{"formula": "Sc4HfTiO10", "sg": "Cm, no. 8", "case": "mercury-for-scandium substitution (site 1 of 4), 1-in-12 replacement", "xc": "r2SCAN+D3(BJ)-ATM", "total magnetization of the cell [μ_B]": 1, "largest on-site spin moment [μ_B]": 0.294}
{"formula": "alpha-uranyl oxide", "sg": "P-3m1", "case": "neutral vacant U site (VU), 36-atom supercell", "xc": "HSE06", "calculated HOMO-LUMO gap [eV]": 2.296, "total magnetization of the cell [μ_B]": 6, "largest on-site spin moment [μ_B]": 0.640}
{"formula": "SrAuGa2Sn", "sg": "Imm2", "case": "(100) surface, 6.5 Å film", "xc": "r²SCAN", "nearest-neighbor distance averaged over all atoms [Å]": 2.804, "z_max − z_min of the slab's atomic positions [Å]": 4.779, "shortest interatomic distance [Å]": 2.568}
{"formula": "wurtz-stannite CZSiS", "case": "substitutional Ga on the Si site (GaSi), 1 out of 4", "xc": "r2SCAN+D3(BJ)-ATM", "ΔE_sub [eV]": 0.2}